C6H2F4O2 in P21/c, +3% biaxial strain in the (010) plane
functional: MS1
theoretical smallest direct gap: 3.495 eV